DFT results

cubic HfFeCo$_{4}$ (F$\bar{4}$3m) / HISS / calculated E$_{g}$: 0.00 eV
orthorhombic MgCd$_{3}$Ga$_{5}$ (Fmm2), +1.2% shear strain between [100] and [001] / HSE06 / calculated E$_{g}$: 0.00 eV